DFT (r2SCAN) run on Ta3VN4 [P-6m2] finished: theoretical energy separation between the highest filled and lowest empty states = 0.000 eV
DFT-PBEsol run on Zr5Pb3Se [P63/mcm], neutral missing Se atom (VSe), 36-atom supercell, referenced to the pure elements finished: formation enthalpy = 2.0 eV
optB88-vdW run on tellurium trioxide [R-3c], Te-site Be (BeTe), 1 out of 8 finished: total spin moment m_s of the cell = 4 μB, maximum local spin moment = 0.499 μB
DFT (LDA) run on Ba6In2O [P21/c], neutral O vacancy, 36-atom cell finished: mean density of states in a window of roughly ±0.4 eV centred on E_F = 0.957 states/eV per atom
AM05 run on Ni2Au2In [C2/c], Au-site Ag (AgAu) (next to 2 Au, 2 In and 6 Ni), 1 out of 12 (remark: doubtful: it includes the strain energy of another functional's geometry) finished: substitution energy E_sub = 0.3 eV
hybrid DFT (HSE06) run on LuAgTe2 [P-3m1] finished: theoretical E_gap = 1.3 eV
DFT-PBEsol run on Hf4CoBi2 [I4/mcm] finished: single-crystal elastic constant C33 = 201.4 GPa, single-crystal elastic constant C44 = 52.30 GPa, Poisson's ratio (Voigt–Reuss–Hill average) = 0.247, polycrystalline longitudinal sound velocity = 3.591 km/s, transverse wave speed c_T in a polycrystalline solid = 2.081 km/s, Debye temperature from elastic constants = 246.4 K
DFT (r2SCAN) run on Hf2WTiO8 [Cmm2] finished: maximum local spin moment = 0.829 μB